Computed values

ordered MnSe₀.₅Te₀.₅ [#156], on the lattice of Cd2SeTe / WC / largest local magnetic moment (spin contribution): 4.424 μB